Simulation summary

Calculations on the reaction Mo(MeCp)(CO)2(NO) → Mo(MeCp)(CO)(NO)* + CO (Mo(MeCp)(CO)2(NO) = dicarbonyl(methylcyclopentadienyl)(nitrosyl)molybdenum) at a full inhibitor layer of bis(dimethylamino)dimethylsilane (bound by SiMe2(NMe2)2 + H* → SiC4H12N* + C2H7N; 2.1 per nm²) on amorphous SiO2 with 4.1 OH per nm² (1.45 nm² cell) with r2SCAN+rVV10 (remark: not checked against measurements; one patch of a glass that a learned potential made; the slab has a lower form) yield a reaction energy before product desorption, relative to the separated reactants of 1.41 eV.

Calculations on the reaction Hf(NMe2)4 → C8H23HfN4* + H* (by C-H scission; Hf(NMe2)4 = tetrakis(dimethylamido)hafnium) at a full inhibitor layer of pentanenitrile (bound by BuCN → C5H8N* + ½ H2; 2.7 per nm²), less one molecule per cell, on clean W(110) (surface cell area 1.48 nm²) with rev-vdW-DF2//r2SCAN+rVV10 (remark: not checked against measurements; an unconfirmed saddle; its electronic state is in doubt) yield a ΔE‡ (from the adsorbed state) of 0.55 eV.

With r2SCAN+rVV10, we obtain for the reaction Ru(tmm)(CO)3 → C7H5O3Ru* + H* (by C-H scission; Ru(tmm)(CO)3 = tricarbonyl(trimethylenemethane)ruthenium) at a full inhibitor layer of 1,3-diisopropylimidazol-2-ylidene (bound by IiPr → C9H15N2* + ½ H2; 1.9 per nm²), less one molecule per cell, on clean Ru(0001) (surface cell area 1.57 nm²) (remark: other bonds change too) a dTS(C–H), reacting atoms of 1.59 angstrom, a dTS(H–Ru), reacting atoms of 3.34 angstrom and a dTS(C–Ru), reacting atoms of 2.31 angstrom.

Calculations on (cyclopentadienyl)tris(dimethylamido)hafnium adsorbed on a full inhibitor layer of octylphosphonic acid (bound by OctPO3H2 → PC8H18O3* + ½ H2; 5.4 per nm²) on clean Cu(111) (surface cell area 1.48 nm²) with optB88-vdW//r2SCAN+rVV10 (remark: not checked against measurements) yield a molecular adsorption energy (negative if bound) of -0.78 eV.

Calculations on the reaction Mo(cht)(CO)2* + H2 → MoH(cht)(CO)2* + H* (with that H on an atom that held the fragment, with further changes of bonds) on non-crystalline HfO₂ (OH coverage 6.7 nm⁻²) carrying the Mo(cht)(CO)₂* fragment of Mo(cht)(CO)₃ → Mo(cht)(CO)₂* + CO (surface cell area 1.19 nm²) with ωB97M-V//r2SCAN+rVV10 (remark: not checked against measurements; one patch of a glass that a learned potential made; other bonds change too; the precursor's own reaction is doubtful; the reference surface relaxed to a lower form; the surface rearranged as it relaxed) yield a reaction energy before product desorption, relative to the separated reactants of 0.57 eV.

Calculations on the reaction F* + MoOCl4 → Cl* + MoOFCl3 on TiN(111) with F adsorbed at full coverage in the would-be N positions of the next layer (surface cell area 0.93 nm²) with RPBE//r2SCAN+rVV10 (remark: not checked against measurements; a structure isn't fully relaxed; the product isn't quite the equation's) yield an annealed-surface reaction energy, separated reactants to separated products of -0.06 eV.

Calculations on the reaction O-H* + Ru(acac)2(CO)2 → O-Ru(acac)(CO)2* + Hacac (Ru(acac)2(CO)2 = bis(acetylacetonato)dicarbonylruthenium) on amorphous Al₂O₃ surface with an OH density of 7.2 nm⁻² (lateral cell area 2.22 nm², under 10 Pa of gas) with transition-state theory on optB88-vdW//r2SCAN+rVV10 (remark: r2SCAN+rVV10 missed its lab check on sticking probabilities; one patch of a glass that a learned potential made; the slab has a lower form) yield an Arrhenius activation energy of the reaction from the adsorbed state at 250 °C of 1.73 eV, a log k (base 10, k in s⁻¹) for the surface reaction from the adsorbed state at 250 °C of -2.5, a base-10 logarithm of the reverse rate coefficient in s⁻¹ at 250 °C of 5.3 and a log10 of the reactive uptake coefficient at 250 °C of -9.5.